First-principles data

PET-OMat-S (machine-learned potential) run on tetragonal rhenium nitride tetrachloride (space group #79), neutral Cl on the N site, supercell size: 24 atoms, reference: pure elements (remark: doubtful: it includes the strain energy of another functional's geometry) finished: formation energy = -0.6 eV
SevenNet-0 (machine-learned potential) run on monoclinic TiVGe₂Si₂ (100) surface (space group #5), thickness t = 8.3 Å finished: surface energy = 1.1 J/m2
GGA-PBE run on rhombohedral CoAgAl₄ (112̄0) surface (space group #166), thickness t = 6.2 Å finished: density of states within about 0.2 eV of the Fermi level = 0.609 states/eV per atom
LDA run on monoclinic In₃TeSeS (space group #8) finished: computed smallest direct gap = 0.203 eV